Calculated properties

Calculations on Cu3NiMg2 in R-3m with optB88-vdW yield an electronic DOS in a window of about ±0.2 eV centered on the Fermi energy of 0.348 states/eV per atom. Calculations on MoW2SiC4 in P3m1 (P3m1 configuration, 30% heteroatomic pairs) with LDA yield an electronic DOS in a window of about ±0.4 eV centered on the Fermi energy of 0.525 states/eV per atom.